Q: What does r2SCAN give for the (11-20) surface of Sn2GeSi (space group R3m) (4.2 Å film, hydrogen-capped) (remark: doubtful: it includes the strain energy of another functional's geometry)?
A: The surface energy relative to the bulk and H2 molecules is 0.191 J/m².

Q: What does MACE-MPA-0 (machine-learned potential) give for a (110) slab of zinc blende SnGe (8.6-Å-thick slab passivated with hydrogen)?
A: The surface energy relative to the bulk and H2 molecules is 0.374 J/m².